Simulation summary

Within rev-vdW-DF2//r2SCAN+rVV10, the reaction [C4H10O3P]* + MoO2Cl2 → Cl* + [C4H10O3P]MoO2Cl* at a full inhibitor layer of butylphosphonic acid (bound by BuPO3H2 → PC4H10O3* + ½ H2; 5.4 per nm²) on clean Cu(111) surface (1.48 nm² supercell) (remark: not checked against measurements; a higher saddle may lie on the way; from a constrained structure, not a true saddle; the top may be a constrained point on the way into the layer) is found to have a transition-state energy relative to the separated reactants of 1.39 eV.